DFT results

COS (R3m, no. 160), at 1.5 gigapascals by rev-vdW-DF2 => average volume per atom 17.9 Å³/atom
Ba-Sr-Ag compound BaSr2Ag4 (Immm, no. 71) by PET-OMat-S (machine-learned potential) => average volume per atom 31.7 Å³/atom
vanadium bismuth oxide VBiO3 (Pm-3m, no. 221) by AM05 (remark: not the ground state; doubtful) => average volume per atom 11.4 Å³/atom
calcium nitride CaN6 (Fddd, no. 70), -1.2% biaxial strain parallel to (100) by r2SCAN meta-GGA => average volume per atom 13.0 Å³/atom